## cubic Fe5W3 (space group No. 229), same cell size and shape as Mo5W3
DFT-PBE results
near-Fermi-level density of states (DOS, window half-width ≈ 0.2 eV): 0.912 states/eV per atom
spin polarization P close to the Fermi level: 28.88 %
maximum spin magnetic moment on a single atom: 2.914 Bohr magnetons

## orthorhombic Cu4CoNiSn2 (space group No. 38), +1.2% axial strain in the [001] direction
DFT (LDA) results
near-Fermi-level density of states (DOS, window half-width ≈ 0.2 eV): 0.570 states/eV per atom
strain-induced change in total energy: 0.812 meV/atom
σ (uniaxial, tension positive): 1.670 GPa

## orthorhombic PbNi2O3 (space group No. 65), at 4 gigapascals
DFT-PBEsol results
near-Fermi-level density of states (DOS, window half-width ≈ 0.2 eV): 0.672 states/eV per atom
spin polarization P close to the Fermi level: -27.72 %
maximum spin magnetic moment on a single atom: 0.211 Bohr magnetons

## GeSi4C5 (space group Cm), +1.5% biaxial strain in the (100) plane
DFT (r2SCAN) results
near-Fermi-level density of states (DOS, window half-width ≈ 0.2 eV): 0.082 states/eV per atom
strain-induced change in total energy: 4.640 meV/atom
average in-plane normal stress (+ tensile, − compressive): 4.683 GPa